Computed values

According to r²SCAN+U, Y3Fe2Ga3O12 garnet has a formation energy of -2.79 eV per atom.

At the r²SCAN+U level, K2AgCuF6 [Fm-3m] shows a nearest neighbours (Cu–F) of 1.93 Å, a nearest neighbours (Ag–F) of 2.26 Å and a nearest neighbours (K–F) of 2.96 Å.

According to r²SCAN, Ni2RhCu5 [C2/m] has a volume of 11.5 Å³ per atom.

According to r²SCAN, LaScRuGe2 [I-4m2] has a nearest neighbours (Ge–Ge) of 2.59 Å, a nearest neighbours (Ru–Ge) of 2.65 Å, a nearest neighbours (Sc–Ge) of 2.65 Å and a nearest neighbours (La–Ge) of 3.22 Å.

At the r²SCAN level, Ti8C5 [R-3m] shows a mean Bader basin volume (Ti) of 11.6 Å³ and a mean Bader basin volume (C) of 13.6 Å³.

According to r²SCAN+rVV10, Ba2Se3 [Cmc21] has an energy above hull of 85 meV/atom, a cohesive energy of 4.37 eV/atom and a density of 5.20 g/cm³.

According to r²SCAN, CsCrOsO6 [P312] has a quadrupole coupling size (Cr) of 1.52 MHz, a highest NQR line (Cr) of 0.826 MHz, a field gradient Vzz (O) of 3.85 ×10²¹ V/m², a field gradient's asymmetry (O) of 0.30, a quadrupole coupling size (O) of 2.39 MHz and a highest NQR line (O) of 0.703 MHz.

According to r²SCAN, Ag2O(SeO4) [Pnnm] has an electron density of states mass of 6.8 m_e, an effective density of conduction states at 300 K of 4.4e+20 per cm³, a distance to the next conduction band of its spin of 0.00 eV, a hole mass of 1.4 m_e, a hole density of states mass of 2.8 m_e and an effective density of valence states at 300 K of 1.2e+20 per cm³.

At the r²SCAN level, V3WIr4 [Cmmm] shows a permittivity at 633 nm (ε1) of 13 and a permittivity at 633 nm (ε2) of 35.

According to r²SCAN, Sc2Fe [I4/mmm] has an electrons per atom (filled shells, Sc 3d) of 1.9, a band centre from the Fermi level (filled shells, Sc 3d) of -1.53 eV, an electrons per atom (filled shells, Fe 3d) of 7.0 and a band centre from the Fermi level (filled shells, Fe 3d) of -1.43 eV.

According to r²SCAN+rVV10, C11H14O8 [P21] has an electron mass (along a) of 3.5 m_e and an electron mass (along b) of 4.4 m_e.

According to r²SCAN, Sr2YRhO6 [P21/c] has a nearest neighbours (Rh–O) of 1.95 Å, a nearest neighbours (Y–O) of 2.21 Å and a nearest neighbours (Sr–O) of 2.54 Å.

At the r²SCAN level, La6Au5Ga [Immm] shows an electrons per atom (filled shells, Ga 4s) of 1.3, a band centre from the Fermi level (filled shells, Ga 4s) of -5.91 eV, an electrons per atom (filled shells, Ga 4p) of 2.2 and a band centre from the Fermi level (filled shells, Ga 4p) of -1.38 eV.

At the r²SCAN level, Sc2Pt2In [Immm] shows a states at Fermi level with spin-orbit coupling of 0.46 per eV per atom.

According to HSE, Ba2Mg(BO3)2 [R-3m] has a theoretical least direct gap of 6.61 eV and a theoretical band gap with spin-orbit coupling of 6.62 eV.

At the r²SCAN level, LaIrAsO [P4/nmm] shows an elastic constant (C11) of 230 GPa, an elastic constant (C12) of 90.5 GPa, an elastic constant (C13) of 74.2 GPa, an elastic constant (C33) of 126 GPa, an elastic constant (C44) of 51.7 GPa and an elastic constant (C66) of 93.6 GPa.

At the r²SCAN+U level, BaGdCuO2(BO3) [P4bm] shows a magnetic moment of 0.00 μB per atom.

According to r²SCAN, Ba3Pt3Ga8 [Immm] has a resistivity times mean free path along worst axis of 39.0 ×10⁻¹⁶ Ω m².

According to r²SCAN, VMnRuPt [Pmmm] has a mean Bader basin volume (V) of 9.7 Å³, a mean Bader basin volume (Mn) of 10.3 Å³, a mean Bader basin volume (Ru) of 16.8 Å³ and a mean Bader basin volume (Pt) of 19.3 Å³.

At the r²SCAN level, LaY2PdPt2Sn3 [Amm2] shows an elastic constant (C11) of 153 GPa, an elastic constant (C12) of 80.3 GPa, an elastic constant (C13) of 81.9 GPa, an elastic constant (C22) of 171 GPa, an elastic constant (C23) of 67.0 GPa and an elastic constant (C33) of 173 GPa.

At the r²SCAN level, Sc4Ru3Au [P4/mmm] shows a mean Bader charge (Sc) of 1.52 e, a mean Bader charge (Ru) of -1.51 e and a mean Bader charge (Au) of -1.57 e.

At the r²SCAN+rVV10 level, OsBrCl6 [C2/c] shows an electron density of states mass of 14 m_e, an effective density of conduction states at 300 K of 1.3e+21 per cm³, a distance to the next conduction band of its spin of 0.00 eV, a hole mass of 13 m_e, a hole density of states mass of 11 m_e and an effective density of valence states at 300 K of 8.6e+20 per cm³.

At the r²SCAN level, AgBi2RhO6 [R3] shows an electrons per atom (filled shells, Rh 4d) of 7.1, a band centre from the valence band top (filled shells, Rh 4d) of -2.93 eV, an electrons per atom (filled shells, O 2p) of 4.9 and a band centre from the valence band top (filled shells, O 2p) of -3.86 eV.

According to r²SCAN+U, CrTi2O5 [P-1] has a bulk over shear modulus of 2.19, a longitudinal sound speed of 8.55 km/s, a transverse sound speed of 4.56 km/s, a mean sound speed of 5.09 km/s, a Debye temperature of 691 K and a minimum lattice thermal conductivity of 2.0 W/(m K).